Simulation summary

## ZrTaW4 (P63mc)
r2SCAN+SOC results
remark: doubtful: it includes the strain energy of another functional's geometry
energy of mixing from TaW2 and ZrW2 in the P63/mmc structure: -3.808 meV/atom